| Formula | Space group | Theory | Remark | E_f [eV atom⁻¹] |
|---|---|---|---|---|
| AuCdSn2 | P-3m1 | DFT (PBE) | - | -0.09 |
| GaBP2 | R3m | DFT (PBEsol) | - | -0.16 |
| Na6SiTe | Pmmm | PET-MAD-S 1.6 (machine-learned potential) | - | -0.28 |
| In3PAsSb | P3m1 | PBE+D3 | - | -0.17 |
| ZnSbAsO | P4/nmm | SevenNet-0 (machine-learned potential) | - | -0.46 |
| Sr2SnTiO6 | P4/mmm | DFT (PBEsol) | - | -2.79 |
| ordered Ge0.25Sn0.75O2 | Pmmm | r2SCAN meta-GGA | doubtful: it includes the strain energy of another functional's geometry | -1.51 |
| LiCrAs2O7 | C2 | PBE+U | - | -1.97 |
| ScGaAlN3 | P3m1 | PET-OMAD-S (machine-learned potential) | - | -1.21 |
| Cr2PCl | P-4m2 | DFT (PBE) | - | -0.02 |
| MnFe | Pm-3m | PET-OMat-S (machine-learned potential) | - | 0.08 |
| YSc4In2N7 | R3m | DFT (PBEsol) | - | -1.38 |
| ZrGeSi | Fdd2 | DFT (PBE) | - | -0.54 |
| ordered Ba0.5Sr0.5RuO3 | Fm-3m | vdW-DF-cx | doubtful: it includes the strain energy of another functional's geometry | -1.97 |
| InBAsSb | R3m | PET-MAD-S 1.6 (machine-learned potential) | - | 0.10 |
| Hf2Ag | Cmmm | DFT (PBE) | - | 0.10 |
| MoSiC2 | R3m | MACE-MPA-0 (machine-learned potential) | - | 0.14 |
| ZrWO4F2 | Pmmm | RPBE | - | -2.65 |
| Y3AlN4 | P-43m | revPBE | - | -1.36 |
| NaReS4 | I4_1/amd | DFT (PBE) | - | -0.40 |
| ordered Cs0.5K0.5Cr2As2 | C2/m | DFT-LDA | doubtful: it includes the strain energy of another functional's geometry | -0.21 |
| Co3Pd | C2/m | MACE-MPA-0 (machine-learned potential) | - | 0.08 |
| ordered GaSb0.75As0.25 | P3m1 | PW91 | doubtful: it includes the strain energy of another functional's geometry | -0.19 |
| Na6GeTe | Pmmm | DFT (PBE) | doubtful: it includes the strain energy of another functional's geometry | -0.27 |
| LuGaGe | Imma | DFT (PBE) | - | -0.38 |
| KNaTa2O6 | P4/mmm | RPBE | - | -2.59 |
| SnZn2Se3 | Immm | DFT (PBE) | doubtful: it includes the strain energy of another functional's geometry | -0.37 |
| HfMg2 | Fd-3m | DFT (PBEsol) | - | 0.27 |
| HfZrNi6B | P4mm | SevenNet-0 (machine-learned potential) | - | -0.49 |
| ordered Mo0.5W0.5Se3 | P4mm | r²SCAN+rVV10 | doubtful: it includes the strain energy of another functional's geometry | 0.17 |
| ordered InSe0.5S0.5 | P-3m1 | r²SCAN+D3(BJ) | doubtful: it includes the strain energy of another functional's geometry | -0.71 |
| ordered Mg0.75Hg0.25F2 | Pmmm | DFT-LDA | - | -3.05 |